Simulation summary

Tl2SnFCl5 (I4mm)
functional: DFT (r2SCAN)
volume: 26.8 Å³/atom

tetragonal MgZrSn intermetallic (P4/nmm), (001) surface plane, 7.8 Å film
functional: r2SCAN+rVV10
density of states within about 0.2 eV of the Fermi energy: 0.710 states/eV per atom

tetragonal Zr3Ni4As2Sb2 (I-42m)
functional: GAM
direction-averaged hole mass mh (harmonic mean): 0.774 m_0

PtNiSn2 (P4mm)
functional: PBEsol+DMFT
calculated band gap Eg: 0.00 eV

orthorhombic KH2CoPO5 (Pmn2_1)
functional: rMS-RPBEl
remark: doubtful: the run may have ended in a false, metastable or unconverged electronic or spin state
highest spin moment of any atom: 2.681 μB

tetragonal MoPt8 intermetallic (I4/mmm)
functional: DFT (r2SCAN)
a-axis length: 8.389 angstrom
lattice parameter c: 3.912 angstrom
theoretical density: 19.98 g/cm³
mean distance to the closest neighbouring atom: 2.733 angstrom
shortest interatomic distance: 2.705 angstrom

orthorhombic ZrO2 (zirconium oxide) (Pca2_1), In on the Zr site, 1 in 8
functional: DFT (r2SCAN)
total magnetic moment per cell: 0.999 μB
highest spin moment of any atom: 0.164 μB

rhombohedral cesium rubidium copper antimonide Cs4RbCuSb2 (R-3m), (10-10) surface plane, 9.1 Å film
functional: DFT (PBEsol)
WF: 1.58 eV